Within MACE-MPA-0 (machine-learned potential), CsKCdSe₂ (P4̄m2) is found to have an enthalpy of formation of -0.66 eV/atom.
NaPb (P4/mmm) was studied in GGA-PBEsol, where its enthalpy of formation equals -0.14 eV/atom. Measurements on NaPb (I41/acd) find a formation enthalpy of -11 kcal/mol (298 K).
Within TPSS, GeSb₂Se₂Te₂ (R3̄m) (remark: doubtful: it includes the strain energy of another functional's geometry) is found to have an enthalpy of formation of 0.02 eV/atom.
Ru₂Al₃ (I4/mmm) was studied in r²SCAN (remark: doubtful: it includes the strain energy of another functional's geometry), where its enthalpy of formation equals -0.77 eV/atom.
Within rev-vdW-DF2, Ge3Si (R3m) is found to have an enthalpy of formation of 0.02 eV/atom.
ordered Cs₀.₅Li₀.₅TaO₃ (Pmm2) was studied in r²SCAN (remark: doubtful: it includes the strain energy of another functional's geometry), where its enthalpy of formation equals -2.80 eV/atom.
Within PET-MAD-S 1.6+D3(BJ) (machine-learned potential), Pt3S2Se4 (C2/m) (remark: doubtful: it relaxed to a cell whose proportions differ from the given one's by over 8%) is found to have an enthalpy of formation of -0.48 eV/atom.
Within GGA-PBE, Au2In (P63/mmc) is found to have an enthalpy of formation of -0.10 eV/atom.
germanium oxide (Fm3̄m) was studied in r²SCAN, where its enthalpy of formation equals -1.10 eV/atom. Measurements on GeO2 (phase not stated) find a formation enthalpy of -580 kJ/mol, or -2.004 eV/atom (298 K).
Within WC, B2 PtMn (Pm3̄m) (remark: not the ground state) is found to have an enthalpy of formation of -0.24 eV/atom.
Bi4PO4Br (C2/m) was studied in GGA-PBE, where its enthalpy of formation equals -0.84 eV/atom.
Ba₃YFeO₆ (R3̄c) was studied in PBE+U, where its enthalpy of formation equals -2.96 eV/atom.
In₂NP (P3m1) was studied in r²SCAN+D3(BJ) (remark: doubtful: it includes the strain energy of another functional's geometry), where its enthalpy of formation equals -0.05 eV/atom.
Within DFT-LDA, HfNbSn₂O₈ (P4̄m2) (remark: doubtful: it includes the strain energy of another functional's geometry) is found to have an enthalpy of formation of -2.65 eV/atom.
ordered Ga₀.₂₅Al₀.₇₅P₀.₂₅Sb₀.₇₅ (Cm) was studied in GGA-PBE, where its enthalpy of formation equals -0.24 eV/atom.
Within GGA-PBE, Hg₂ZnSe₂Te (Immm) (remark: doubtful: it includes the strain energy of another functional's geometry) is found to have an enthalpy of formation of -0.08 eV/atom.